DFT results

Compound, Space group, System, Functional, Remark, Result
ZrSnO4, P2/c, -, r2SCANh, -, calculated direct gap Eg^dir 5.30 eV; calculated electronic band gap Eg with SOC included 5.12 eV; theoretical density 6.26 g cm⁻³; decomposition energy ΔEd (compound minus competing phases) 40 meV per atom
FeSi-type RuSi, P213, (111) surface, r2SCAN meta-GGA, may be polar, surface energy γ 2.47 J m-2
Rb3Mn2Cl7, I4/mmm, -, r2SCAN+U+rVV10, -, magnetic moment 0.00 Bohr magnetons per atom
ordered Mg2Ge0.5Si0.5, R-3m, -, "AMSET without the carriers' screening of phonons (r2SCAN's bands fitted to HSE06's, with spin-orbit coupling)", -, "hole mobility at 300 K (AMSET) 162 cm² V⁻¹ s⁻¹; p-type PF_max (AMSET, 300 K) 30.4 μW/(cm K²); Seebeck coefficient calculated with AMSET at 300 K and a hole concentration of 10¹⁹ cm⁻³ 309 uV/K; figure of merit zT at 300 K and optimal hole doping, using an assumed value of κl 0.52; AMSET hole mobility along the second-best axis at 300 K 164 cm² V⁻¹ s⁻¹; inverse hole lifetime due to polar phonons in the impurity-free crystal at 300 K 23.2 per ps"